Computed values

r²SCAN predicts that InSc3O6 (space group R3) has a Hill shear modulus of 82.09 GPa, a VRH Young's modulus of 214.7 GPa, a stiffness matrix element C11 of 320.2 GPa, a stiffness matrix element C12 of 158.8 GPa, a stiffness matrix element C13 of 120.4 GPa and a stiffness matrix element C33 of 257.1 GPa.
PET-MAD-S 1.6 (machine-learned potential) predicts that a 2D form of cadmium chloride (space group R-3m) (layer number N = 1) (remark: doubtful: it includes the strain energy of another functional's geometry) has an E_f of -1.37 eV/atom.
HSE06@PBE predicts that the B1 barium oxide(001) surface (t_film = 16.8 Å) has a valence band maximum below the vacuum level of 4.26 eV. Experiment gives BaO (Fm-3m) an ionisation energy of 5 eV (photoemission threshold).
PBE predicts that a neutral S vacancy (site 1 of 8) in VW2NbS8 (space group P3m1) (relative to the pure elements, supercell of 36 atoms) (remark: doubtful: it includes the strain energy of another functional's geometry) has an E_f of 3.09 eV.